Computed values

Formula & Case & Theory & Remark & Segregation energy from the film's middle (negative if favorable) [eV per Mg] \\
\hline
a free-standing (-111) film of 6 cation layers cut from monoclinic (P21/c) HfO2 & bare, doped with 1 Mg for Hf and 1 O vacancy per 44 Å² cell, dopants in the outermost cation layer & r2SCAN on r2SCAN+rVV10 geometries & the same calculation in r2SCAN+rVV10 missed its lab check & -1.773 \\